According to r²SCAN+U, CuMn(SeO4)2 in C2/m has a field gradient Vzz (Cu) of -17.8 ×10²¹ V/m², a field gradient's asymmetry (Cu) of 0.02, a quadrupole coupling size (Cu) of 94.7 MHz, a highest NQR line (Cu) of 47.4 MHz, a field gradient Vzz (Mn) of -5.10 ×10²¹ V/m² and a field gradient's asymmetry (Mn) of 0.83.
At the DFT-r2SCAN level, CaMg5In6 in Immm, #71 shows a mean Bader charge (Ca) of 1.26 e, a mean Bader charge (Mg) of 1.38 e and a mean Bader charge (In) of -1.36 e.
According to DFT-r2SCAN, HfPd6Al5 in Immm, #71 has a shear modulus of 48.7 GPa, a Young's modulus of 133 GPa, a Poisson ratio of 0.37, a density of 8.81 g/cm³, a hydrostatic bulk modulus of 168 GPa and a universal anisotropy index of 1.8.
At the r²SCAN+U level, Na6MnO4 in P6_3mc, #186 shows an other spins edge below the valence band top of 1.52 eV and an other spins edge above the conduction band bottom of 0.30 eV.
According to DFT-r2SCAN, La2Mg3Zn3Ge3 in P-62m has a mean Bader charge (La) of 1.43 e, a mean Bader charge (Mg) of 1.53 e, a mean Bader charge (Zn) of -0.65 e and a mean Bader charge (Ge) of -1.83 e.
At the r²SCAN shifted to the HSE06 gap level, RbSrPdF6 in Imma, #74 shows a refractive index at long wavelengths of 1.60, an electronic permittivity of 2.56, a refractive index at 589 nm of 1.66, a birefringence at long wavelengths of 0.079, a birefringence at 589 nm of 0.168 and a Abbe number of 11.
According to r²SCAN+U, VPO4·2H2O in P2_1/c, #14 has an elastic constant (C11) of 129 GPa, an elastic constant (C12) of 54.5 GPa, an elastic constant (C13) of 31.3 GPa, an elastic constant (C22) of 126 GPa, an elastic constant (C23) of 38.2 GPa and an elastic constant (C33) of 145 GPa.
According to DFT-r2SCAN, Ca5MgZn in P4/mmm, #123 has a site moments (Mg) of 0.08 μB and a site moments (Zn) of 0.25 μB.
At the r²SCAN+U level, Ca2TaMoO6 in C2/m, #12 shows an electrons per atom (filled shells, Ta 5d) of 2.4, a band centre from the valence band top (filled shells, Ta 5d) of -5.32 eV, an electrons per atom (filled shells, Mo 4d) of 4.1, a band centre from the valence band top (filled shells, Mo 4d) of -3.00 eV, an electrons per atom (filled shells, O 2p) of 5.1 and a band centre from the valence band top (filled shells, O 2p) of -3.88 eV.
At the r²SCAN+U level, CoO2 in Pnnm, #58 shows an absorption of a small sphere in water (400 to 700 nm) of 11 μm²/μm³ and an absorption of a small sphere in water (700 to 1350 nm) of 5.2 μm²/μm³.
According to r²SCAN shifted to the HSE06 gap, SrYBS4 in P21/m has a refractive index at long wavelengths of 2.33, an electronic permittivity of 5.42, a refractive index at 589 nm of 2.43, a birefringence at long wavelengths of 0.051, a birefringence at 589 nm of 0.061 and a Abbe number of 18.
At the DFT-HSE06 level, TlFeBr5 in P-1 shows a theoretical least direct gap of 2.29 eV and a theoretical band gap with spin-orbit coupling of 2.17 eV.